DFT results

Calculations on a neutral Te-on-Sb antisite in NpSbTe in P4/nmm, No. 129 (24-atom supercell, elemental reference states) with DFT (LDA) (remark: doubtful: it includes the strain energy of another functional's geometry) yield a formation energy of -0.23 eV.